ZrGeSeS3 in Cmc2_1 (at 600 kelvin) was studied in r2SCAN+rVV10, where its median speed (heat carriers along the best direction) equals 2.2 km/s and its median lifetime (heat carriers along the best direction) equals 7.5 ps.

Ba2LuInSe5 in Cmc2_1 (at 600 kelvin) was studied in r2SCAN+rVV10, where its median speed (heat carriers along the best direction) equals 1.3 km/s and its median lifetime (heat carriers along the best direction) equals 5.2 ps.

MnRhTeO6 in P-31c (at 300 kelvin) was studied in r2SCAN+U, where its median speed (heat carriers along the worst direction) equals 1.9 km/s and its median lifetime (heat carriers along the worst direction) equals 15 ps.

ordered W0.5Mo0.5Se1.5S0.5 in P3m1 (at 600 kelvin) was studied in r2SCAN+rVV10, where its median speed (heat carriers along the worst direction) equals 1.4 km/s and its median lifetime (heat carriers along the worst direction) equals 73 ps.

Within r2SCAN+rVV10, GaS in C2/m (at 600 kelvin) is found to have a median speed (heat carriers along the best direction) of 1.8 km/s and a median lifetime (heat carriers along the best direction) of 11 ps.

Within r2SCAN+rVV10, GaSe2 in P1 (at 300 kelvin) is found to have a median speed (heat carriers along the best direction) of 1.6 km/s and a median lifetime (heat carriers along the best direction) of 15 ps.

Within r2SCAN+rVV10, TeSe2 in C2 (at 300 kelvin) is found to have a median speed (heat carriers along the best direction) of 1.6 km/s and a median lifetime (heat carriers along the best direction) of 9.8 ps.

HfGeTe4 in Cmc2_1 (at 300 kelvin) was studied in r2SCAN+rVV10, where its median speed (heat carriers along the worst direction) equals 1.1 km/s and its median lifetime (heat carriers along the worst direction) equals 89 ps.

Mg2Al2Se3S2 in P-3m1 (at 300 kelvin) was studied in r2SCAN+rVV10, where its median speed (heat carriers along the best direction) equals 2.2 km/s and its median lifetime (heat carriers along the best direction) equals 14 ps.

Sc2Se3 in Immm (at 300 kelvin) was studied in r²SCAN, where its median speed (heat carriers along the worst direction) equals 1.9 km/s and its median lifetime (heat carriers along the worst direction) equals 36 ps.

O1-NiO2 in P-3m1 (at 300 K) was studied in r2SCAN+U+rVV10, where its median speed (heat carriers along the best direction) equals 4.6 km/s and its median lifetime (heat carriers along the best direction) equals 27 ps.

AlIrBr6 in C2 (at 300 kelvin) was studied in r2SCAN+rVV10, where its median speed (heat carriers along the worst direction) equals 1.1 km/s and its median lifetime (heat carriers along the worst direction) equals 31 ps.